DFT-LDA run on α-Zr in P63/mmc finished: lowest optical-branch frequency at the BZ center (negative for an imaginary mode) = 56.17 cm^-1
DFT (r2SCAN) run on monoclinic Nb2Ta2AsP3 in C2 finished: a = 4.754 Å, cell parameter along the b axis = 11.50 Å, c = 4.754 Å, density = 9.147 g/cm³, mean nearest-neighbor separation = 2.539 Å, lattice angle β of the conventional cell = 90.57 °
DFT (PBEsol) run on cubic AlFe in Pm-3m, (001) in-plane biaxial strain of -1.2% finished: total magnetic moment per atom = 0.35 μ_B/atom
DFT (PBEsol) run on VSnSe4, sheet (remark: doubtful) finished: spin polarisation in the vicinity of the Fermi level = 30.00 %, maximum local spin moment = 0.550 μ_B
DFT (PBEsol) run on MoS2, sheet, in-plane strain: +1.2%, biaxial finished: hole effective mass mh* harmonically averaged over directions = 2.910 m_0, strain energy = 3.943 meV/atom, average in-plane stress (tensile positive) = 1.988 N/m
DFT (PBEsol) run on cubic SnHfSrBaO6 in F-43m finished: cell volume per atom = 13.9 Å³ per atom
hybrid DFT (HSE06) run on rhombohedral Cr2LaBO6 in R32 finished: calculated Eg^dir = 3.987 eV, maximum local spin moment = 2.805 μ_B
DFT (r2SCAN) run on orthorhombic Zn3HgS2Se2 in Pmm2 finished: hole effective mass mh* harmonically averaged over directions = 0.294 m_0
DFT (PBE) run on ScCoB4 in Pbam finished: total magnetic moment per atom = 0.00 μ_B/atom
DFT (PBEsol) run on tetragonal AlGa2NAs2 in I-4m2 finished: formation energy from the elements = -0.19 eV per atom
DFT (PBE) run on CdZnSSe in P3m1 finished: density = 4.835 g/cm³, mean nearest-neighbor separation = 2.441 Å, a = 4.118 Å, c = 6.755 Å, mean distance d_avg of the 4 nearest atoms from the Zn site = 2.471 Å
PET-OMat-S+D3(BJ) (machine-learned potential) run on tetragonal YBiO2Te in I4mm, under uniaxial strain of +1.6% in the [100] direction finished: strain energy = 4.002 meV/atom, stress along the uniaxial loading direction (positive for tension) = 3.544 GPa
rigid-ion Morse (force field) run on rhombohedral SnZn2GeO6 in R3, under uniaxial strain of +3% in the [0001] direction finished: cell volume per atom = 10.4 Å³ per atom
DFT (PBEsol) run on trigonal CdY2Se4 in P3m1 finished: calculated Eg^dir = 0.518 eV
PET-OMat-S (machine-learned potential) run on orthorhombic TaNb3O8 in C222, (100) in-plane biaxial strain of -2% finished: cell volume per atom = 12.2 Å³ per atom
GFN1-xTB (tight binding) run on TiN, under biaxial strain of +1.5% in the (110) plane, other dimensions fixed (remark: without LO-TO splitting) finished: highest phonon wavenumber at q = 0 (without LO–TO splitting) = 263 cm^-1